According to r²SCAN, BaTi4O9 in Pmmn has an electronic permittivity by r2SCAN of 5.21.
At the r²SCAN level, β-thorium disilicide (20-21) shows a surface energy of 1.03 J/m2.
According to HSE06, pyrochlore calcium pyroniobate has a net moment of 0.00 μB/atom.
At the r²SCAN level, tetragonal Sc2CoGa8 (112) in P4/mmm, no. 123 (spin polarisation off) shows a surface energy of 1.21 J/m2.
At the r²SCAN level, Sc3VO in P4/mmm shows a net moment of 0.00 μB/atom.
According to HSE06+D3, SrPd7Se16O40 in P-1 has a volume of 14.7 Å³/atom.
According to the Wannier-Mott model (on r2SCAN's masses and permittivity), CdInSbTe in R3m (remark: by the Wannier-Mott model) has a theoretical binding energy of the exciton that the optical gap counts of 0.00 eV.
According to r2SCAN+rVV10, hexagonal Hf9Re4O3 in P6_3/mmc, no. 194 has an energy of formation of -1.31 eV/atom.
According to r²SCAN, tetragonal BeZnGe2As4 (100) in I-4, no. 82 has a surface energy of 1.07 J/m2.
According to r2SCAN+rVV10, monoclinic gallium sesquitelluride in Cc, no. 9 has a net moment of 0.00 μB/atom.
According to r²SCAN, trigonal K3BiAs6Se12 (10-12) in P-3, no. 147 has a surface energy of 0.21 J/m2.
According to r2SCAN+U, at the ground state's structure, tetragonal NaGdO2 in I4_1/amd, no. 141 has an estimated depth of Ce³⁺'s 5d level below the conduction band of -0.08 eV.
According to r²SCAN, the (20-1) surface of Sc7Mg5 in Cm (remark: on the Mg side of (20−1), next to Sc) has a barrier to splitting adsorbed H2 in r2SCAN of 0.01 eV, an energy of H2's fragments side by side in r2SCAN of -2.11 eV and a transition-state energy for splitting H2 in r2SCAN of -0.22 eV.
At the the study of a defect in HSE06 (with r2SCAN+rVV10's lattice and size correction) level, Ir on Mg's site in Mg4Se3S in R3m shows a defect's donor level by HSE06, below the conduction-band bottom of 2.46 eV, a defect's acceptor level by HSE06, above the valence-band top of 3.00 eV and a defect's deepest level by HSE06, from the nearer band edge of 1.23 eV.
At the r²SCAN level, cubic V6PdGa (312) in Pm-3, no. 200 shows a surface energy of 2.42 J/m2.
At the r2SCAN+rVV10 level, monoclinic In5Te in Cm, no. 8 shows an energy of formation of -0.08 eV/atom.